Computed values

compound	case	functional	remark	longitudinal sound velocity v_33^D [km/s]
La-substituted wurtzite AlN (8.33% cation-site substitution)	(0001) layer biaxially strained by +3%, one Al44La4N48 quasirandom cell, no configurational averaging	r2SCAN meta-GGA	not checked against measurements	9.28